Computed values

hydroxylated monoclinic ZrO2 (-111) facet with 4.5 μ-OH groups per nm², surface Zr atom (bonded to 6 O, and to S of the adsorbate; 1.7 Å below the adsorbate-free surface's top heavy atom) beside reacted EtSH (split into C2H5S (on Zr) and H (on O)), adsorbate coverage of 0.75 per nm² | PBEsol ΔSCF on r2SCAN+rVV10 geometries (remark: its lab check passed, but had no case like this; its calibration, in a metal, may not carry over; other products may be lower; less sure for a transition metal in a compound) | core-level Zr 3d5/2 binding energy (from the vacuum level of the adsorbate-free surface, calibrated to one measured line): 185.58 eV